The 193Ir Mössbauer spectrum of Hf2 Ir1 N1 Zr1 (Cmcm) was studied in r2SCAN meta-GGA, where its quadrupole splitting ΔEQ of Ir equals 6.32 mm/s, its Ir-site Vzz equals 39.3 ×10²¹ V/m² and its iridium electric field gradient (EFG) asymmetry parameter equals 0.50. The 193Ir Mössbauer spectrum of B1 C1 Ir1 Th1 (P4/nmm) was studied in r2SCAN meta-GGA, where its quadrupole splitting ΔEQ of Ir equals 7.41 mm/s, its Ir-site Vzz equals 48.0 ×10²¹ V/m² and its iridium electric field gradient (EFG) asymmetry parameter equals 0.00. Within r2SCAN+rVV10, the 193Ir Mössbauer spectrum of Br1 Cl6 Ir1 (C2/c) is found to have a quadrupole splitting ΔEQ of Ir of -2.66 mm/s, an Ir-site Vzz of -15.4 ×10²¹ V/m² and an iridium electric field gradient (EFG) asymmetry parameter of 0.87. The 197Au Mössbauer spectrum of HfPdAu (Cmmm) was studied in r2SCAN meta-GGA, where its quadrupole splitting ΔEQ of Au equals -1.04 mm/s, its Au-site Vzz equals -9.43 ×10²¹ V/m² and its gold electric field gradient (EFG) asymmetry parameter equals 0.50. Within r2SCAN meta-GGA, the 193Ir Mössbauer spectrum of Ir2 Mg2 Sc1 (Cmmm) is found to have a quadrupole splitting ΔEQ of Ir of 2.79 mm/s, an Ir-site Vzz of 18.0 ×10²¹ V/m² and an iridium electric field gradient (EFG) asymmetry parameter of 0.21. Within r2SCAN meta-GGA, the 193Ir Mössbauer spectrum of LaIr (Pnma) is found to have a quadrupole splitting ΔEQ of Ir of 2.85 mm/s, an Ir-site Vzz of 18.5 ×10²¹ V/m² and an iridium electric field gradient (EFG) asymmetry parameter of 0.09. The 197Au Mössbauer spectrum of Rb4AuSb (C2/c) was studied in r2SCAN meta-GGA, where its quadrupole splitting ΔEQ of Au equals -2.14 mm/s, its Au-site Vzz equals -20.1 ×10²¹ V/m² and its gold electric field gradient (EFG) asymmetry parameter equals 0.07. The 193Ir Mössbauer spectrum of Cl6 Cs1 Ir1 Rb2 (Pmmn) was studied in r2SCAN+rVV10, where its quadrupole splitting ΔEQ of Ir equals 0.11 mm/s, its Ir-site Vzz equals 0.73 ×10²¹ V/m² and its iridium electric field gradient (EFG) asymmetry parameter equals 0.03. Within r2SCAN meta-GGA, the 193Ir Mössbauer spectrum of Au1 Ir2 Y3 Zn3 (P-62m) is found to have a quadrupole splitting ΔEQ of Ir of 3.64 mm/s, an Ir-site Vzz of 23.6 ×10²¹ V/m² and an iridium electric field gradient (EFG) asymmetry parameter of 0.00. Within r2SCAN+rVV10, the 197Au Mössbauer spectrum of Ba8AuO2 (C2/m) is found to have a quadrupole splitting ΔEQ of Au of 2.35 mm/s, an Au-site Vzz of 22.1 ×10²¹ V/m² and a gold electric field gradient (EFG) asymmetry parameter of 0.05. The 197Au Mössbauer spectrum of Au1 Cl8 Te1 (P-1) was studied in r2SCAN+rVV10, where its quadrupole splitting ΔEQ of Au equals -0.38 mm/s, its Au-site Vzz equals -3.39 ×10²¹ V/m² and its gold electric field gradient (EFG) asymmetry parameter equals 0.56. The 193Ir Mössbauer spectrum of Ir1 Ni5 Rh6 (Cmmm) was studied in r2SCAN meta-GGA, where its quadrupole splitting ΔEQ of Ir equals -0.63 mm/s, its Ir-site Vzz equals -4.00 ×10²¹ V/m² and its iridium electric field gradient (EFG) asymmetry parameter equals 0.32. Within r2SCAN meta-GGA, the 193Ir Mössbauer spectrum of Ge2 Ir1 Pt1 (P2_1/m) is found to have a quadrupole splitting ΔEQ of Ir of 1.97 mm/s, an Ir-site Vzz of 12.1 ×10²¹ V/m² and an iridium electric field gradient (EFG) asymmetry parameter of 0.58. The 197Au Mössbauer spectrum of Ag2 Au1 Ba8 N1 (P2/m) was studied in r2SCAN meta-GGA, where its quadrupole splitting ΔEQ of Au equals 0.94 mm/s, its Au-site Vzz equals 8.51 ×10²¹ V/m² and its gold electric field gradient (EFG) asymmetry parameter equals 0.50. The 193Ir Mössbauer spectrum of ThIr (Cmcm) was studied in r2SCAN meta-GGA, where its quadrupole splitting ΔEQ of Ir equals -4.22 mm/s, its Ir-site Vzz equals -25.7 ×10²¹ V/m² and its iridium electric field gradient (EFG) asymmetry parameter equals 0.64. The 193Ir Mössbauer spectrum of Ir1 O6 Pd1 Sr1 (P-31c) was studied in r2SCAN meta-GGA, where its quadrupole splitting ΔEQ of Ir equals 1.54 mm/s, its Ir-site Vzz equals 9.98 ×10²¹ V/m² and its iridium electric field gradient (EFG) asymmetry parameter equals 0.00. The 193Ir Mössbauer spectrum of CaIrSi (P4/nmm) was studied in r2SCAN meta-GGA, where its quadrupole splitting ΔEQ of Ir equals 1.10 mm/s, its Ir-site Vzz equals 7.12 ×10²¹ V/m² and its iridium electric field gradient (EFG) asymmetry parameter equals 0.00. The 193Ir Mössbauer spectrum of Co2RhIr2 (Cmmm) was studied in r2SCAN meta-GGA, where its quadrupole splitting ΔEQ of Ir equals -1.14 mm/s, its Ir-site Vzz equals -6.87 ×10²¹ V/m² and its iridium electric field gradient (EFG) asymmetry parameter equals 0.69. Within r2SCAN meta-GGA, the 197Au Mössbauer spectrum of Ag1 Au2 Ni1 (P4/mmm) is found to have a quadrupole splitting ΔEQ of Au of 0.40 mm/s, an Au-site Vzz of 3.78 ×10²¹ V/m² and a gold electric field gradient (EFG) asymmetry parameter of 0.00. The 197Au Mössbauer spectrum of Au1 Mg2 Si1 Sr1 (I4mm) was studied in r2SCAN meta-GGA, where its quadrupole splitting ΔEQ of Au equals -2.69 mm/s, its Au-site Vzz equals -25.3 ×10²¹ V/m² and its gold electric field gradient (EFG) asymmetry parameter equals 0.00. Within r2SCAN meta-GGA, the 193Ir Mössbauer spectrum of K2IrCl5·H2O (Pnma) is found to have a quadrupole splitting ΔEQ of Ir of -0.50 mm/s, an Ir-site Vzz of -2.84 ×10²¹ V/m² and an iridium electric field gradient (EFG) asymmetry parameter of 0.94. Within r2SCAN meta-GGA, the 193Ir Mössbauer spectrum of Sc6IrSn2 (P-62m) is found to have a quadrupole splitting ΔEQ of Ir of 5.18 mm/s, an Ir-site Vzz of 33.6 ×10²¹ V/m² and an iridium electric field gradient (EFG) asymmetry parameter of 0.00. Within r2SCAN meta-GGA, the 197Au Mössbauer spectrum of Au2 Sn1 Tm2 (P4_2/mnm) is found to have a quadrupole splitting ΔEQ of Au of 1.09 mm/s, an Au-site Vzz of 8.95 ×10²¹ V/m² and a gold electric field gradient (EFG) asymmetry parameter of 1. Within r2SCAN meta-GGA, the 193Ir Mössbauer spectrum of Cu1 Hf1 Ir1 (Cmcm) is found to have a quadrupole splitting ΔEQ of Ir of -1.44 mm/s, an Ir-site Vzz of -9.33 ×10²¹ V/m² and an iridium electric field gradient (EFG) asymmetry parameter of 0.00.